First-principles data

crystal & case & method & remark & result \\
\hline
Ce-doped tetragonal Hf0.5Zr0.5O2 (P42/nmc) with 6.25% of the cation sites substituted & polar-phase (111) in-plane lattice, ε_∥ = 0%, this phase in its lowest-energy epitaxial orientation, single quasirandom Hf15Zr15Ce2O64 supercell & LDA & the same calculation in r2SCAN+rVV10 missed its lab check; functionals disagree widely & mean static permittivity (at fixed strain) 46.1; static permittivity normal to the film (at fixed strain, with its fourfold axis at about 55° to the film's normal) 46.5; lowest principal static permittivity (at fixed strain) 20.8; middle principal static permittivity (at fixed strain) 53.9; highest principal static permittivity (at fixed strain) 63.5 \\
polar orthorhombic (Pca21) HfO2 with Y on 6.25% of the cation sites and compensating vacancies on 1.56% of the O sites, with the dopants filling adjacent cation planes in turn, normal to the polar phase's c axis & stress-free, Hf30Y2O63 cell & GGA-PBEsol & - & mean static permittivity (at fixed strain) 22.5; static permittivity along the long axis a (at fixed strain) 20.1; static permittivity along b (at fixed strain) 24.1; static permittivity along the polar axis c (at fixed strain) 23.3 \\
polar orthorhombic Hf0.5Zr0.5O2 (space group 29) with a cation-site Si fraction of 9.38% & fully relaxed, single Zr15Hf14Si3O64 SQS & r²SCAN+rVV10 & - & mean static permittivity (at fixed strain) 30.9; static permittivity along the long axis a (at fixed strain) 20.2; static permittivity along b (at fixed strain) 29.0; static permittivity along the polar axis c (at fixed strain) 43.4 \\
polar orthorhombic Hf0.5Zr0.5O2 (space group 29) with a cation-site Te fraction of 3.12% & fully relaxed, single Zr16Hf15TeO64 SQS & r²SCAN+rVV10 & - & mean static permittivity (at fixed strain) 23.7; static permittivity along the long axis a (at fixed strain) 21.4; static permittivity along b (at fixed strain) 25.6; static permittivity along the polar axis c (at fixed strain) 24.0 \\
Pca2₁ Hf0.5Zr0.5O2 with 6.25% Y on cation sites, compensated by vacancies on 1.56% of O sites & (111) film, equibiaxial strain -3%, one SQS realization, cell contents Hf15Zr15Y2O63 & GGA-PBEsol & not checked against measurements & mean static permittivity (at fixed strain) 24.2; static permittivity normal to the film (at fixed strain) 24.9; mean optical permittivity 5.26; static permittivity along the long axis a (at fixed strain) 20.1; static permittivity along b (at fixed strain) 24.6; static permittivity along the polar axis c (at fixed strain) 27.9 \\
Be-doped tetragonal (P42/nmc) HfO2 with Be on 3.12% of cation sites and compensating vacancies on 1.56% of O sites & fully relaxed, single Hf31BeO63 SQS & r²SCAN & the same calculation in r2SCAN+rVV10 missed its lab check; the tetragonal cell is distorted, and is tetragonal only on average; the cell is held, and may deform if free & mean static permittivity (at fixed strain) 36.5; lowest principal static permittivity (at fixed strain) 19.2; middle principal static permittivity (at fixed strain) 39.5; highest principal static permittivity (at fixed strain) 50.7 \\
tetragonal (P42/nmc) Hf0.5Zr0.5O2 with Si on 6.25% of the cation sites & clamped to the polar phase's (001) plane at 0% biaxial strain, in its own lowest orientation, one quasi-random Hf15Zr15Si2O64 cell & GGA-PBEsol & the same calculation in r2SCAN+rVV10 missed its lab check; the tetragonal cell is distorted, and is tetragonal only on average; linear only in small fields & mean static permittivity (at fixed strain) 32.0; static permittivity normal to the film (at fixed strain, with its fourfold axis in the film's plane) 36.7; lowest principal static permittivity (at fixed strain) 20.1; middle principal static permittivity (at fixed strain) 31.8; highest principal static permittivity (at fixed strain) 44.1 \\
Pca2₁ HfO2 with 6.25% Al on cation sites, compensated by vacancies on 1.56% of O sites & (001) film, equibiaxial strain -1%, one SQS realization, cell contents Hf30Al2O63 & LDA & not checked against measurements & mean static permittivity (at fixed strain) 22.3; static permittivity normal to the film (at fixed strain) 25.3; mean optical permittivity 5.06; static permittivity along the long axis a (at fixed strain) 19.0; static permittivity along b (at fixed strain) 22.7; static permittivity along the polar axis c (at fixed strain) 25.3 \\